α-cristobalite SiO2(101) with 4.9 F per nm², ligand transfer F* + Sn(CH3)4 → CH3* + SnF(CH3)3, which hands CH3 to a top Si atom (originally bonded to 3 O and 1 F), 1.63 nm² cell / r2SCAN+rVV10 / d_C-Si (new bond, product) 1.83 angstrom